Ta(NMe2)5 adsorbed on a free monolayer of WSe2, molecularly adsorbed at 0.66 per nm² by r2SCAN+rVV10 -> shortest nonbonded distance from adsorbate H to surface Se 2.90 Å, largest change in Ta-N bond length on adsorption 0.058 Å, largest change in C-H bond length on adsorption 0.014 Å, largest change in C-N bond length on adsorption -0.013 Å